First-principles data

formula & space group & system & theory & remark & specific residual resistivity of excess Au accommodated as Au_Al antisites on 2e sites with nearest-neighbour Au at 2.61 Å (dilute limit) [micro-ohm cm] \\
\hline
intermetallic AuAl & P2$_1$/m & cell_angle_beta 92 & PBEsol + defect scattering theory & not checked against measurements; this defect holds the excess only above a site fraction of about 8e-07 at 400 °C & 7.90 \\